According to DFT-PBEsol, LaYO2Te (space group I4mm) has a c$_{13}$ of 43.71 GPa, a c$_{33}$ of 118.6 GPa, a c$_{44}$ of 18.66 GPa, a ν$_H$ of 0.303, an aggregate compressional wave velocity V$_P$ of 4.460 km s⁻¹ and a polycrystalline shear wave velocity of 2.370 km s⁻¹.
According to DFT-PBEsol, Ba$_2$NiPt$_2$ (space group P-3m1, No. 164) has a computed band gap of 0.00 eV.
According to r2SCAN+D3(BJ), 1T-PtS$_2$ has a lattice parameter a of 3.552 Å, a unit cell dimension c of 5.079 Å, a density of 7.757 g/cc, a ⟨d$_{NN}$⟩ of 2.387 Å, a distance from sulfur to the closest atom in its first coordination shell of 2.387 Å and a distance from S to its farthest first-shell neighbor of 2.387 Å. In experiments on PtS2 (P-3m1), a = 3.542, c = 5.043 Å (CdI2 type, single crystal) and the density is 7.66 g/cm³ (298 K).
According to DFT (LDA), In3Al4P4As3 (space group R3m) has a mean atomic volume of 23.3 Å3/atom.
At the DFT (r2SCAN) level, Pb2HgSTe2 (space group Imm2) shows a density of 8.253 g/cc, a ⟨d$_{NN}$⟩ of 2.990 Å, a lattice parameter a of 4.477 Å, a b-axis length of 6.093 Å, a unit cell dimension c of 13.31 Å and an average distance from the Pb site to its 4 nearest neighbors of 3.040 Å.
At the SevenNet-l3i5 (machine-learned potential) level, Al$_5$NP$_3$Sb (space group Cm, No. 8) shows a B$_0$ of 78 GPa.
At the r2SCAN+SOC level, Au$_3$In (space group I4/mmm, No. 139) shows a computed band gap of 0.00 eV.
At the hybrid DFT (HSE06) level, HgZn$_3$SeS$_3$ (space group Pmm2, No. 25) shows a computed band gap of 2.03 eV.
According to HLE17, Au$_2$InSn (space group Pm, No. 6) has a DOS within ~0.2 eV of E$_F$ of 0.373 states/eV per atom and an average Fermi velocity of 9.389 10⁵ m/s.
At the DFT-PBEsol level, TaNi (space group P4/mmm) (on the lattice of TaPt) shows a DOS within ~0.2 eV of E$_F$ of 1.006 states/eV per atom, an average Fermi velocity of 3.880 10⁵ m/s and a max. atomic spin moment m$_s$ of 0.000 μB.
According to SCAN, In$_3$Al$_3$P$_2$As$_4$ (space group P3m1, No. 156) (remark: doubtful: it includes the strain energy of another functional's geometry) has an E$_f$ of -0.46 eV/atom.
According to r2SCAN+SOC, InGa$_2$As$_2$Sb (space group Cm, No. 8) has an E$_f$ of -0.30 eV/atom.
According to r2SCAN+SOC, IrRh$_7$ (space group Fm-3m, No. 225) has a DOS within ~0.2 eV of E$_F$ of 1.266 states/eV per atom.
According to r2SCAN+rVV10, MgScRh$_4$ (space group F-43m, No. 216) has an E$_f$ of -0.51 eV/atom.
According to HSE12s, TiW$_3$Si$_8$ (space group Pmmm, No. 47) has a DOS within ~0.4 eV of E$_F$ of 0.191 states/eV per atom.
At the hybrid DFT (HSE06) level, Ir$_2$In$_2$B (space group Immm, No. 71) (at 4.5 GPa) shows a DOS within ~0.2 eV of E$_F$ of 0.266 states/eV per atom.